[DFT (r2SCAN)] orthorhombic Al1 B1 N2 (No. 26), (001) in-plane biaxial strain of -1%: largest B–ligand distance in the first coordination shell = 1.668 Å, strain component in the direction normal to (001) = 0.515 %